Calculated properties

Q: What does ωB97X give for As3Cs2K2Mg4Sb (I4mm)?
A: The E_mix (ref. CsKMg2Sb2 and CsKMg2As2, both P4mm) is 14.54 meV per atom.